Q: What does DFT-HSE06 give for Cr2Pd2AgAu3 (Fmmm)?
A: The near-Fermi-level density of states (DOS, window half-width ≈ 0.2 eV) is 0.272 states/eV per atom, the spin polarization ratio near the Fermi energy is 46.67 %, the VRH shear modulus G is 44.31 GPa, the E_Hill is 119.1 GPa, the maximum local spin moment is 4.074 Bohr magnetons and the polycrystalline Poisson's ratio ν (Hill average) is 0.344.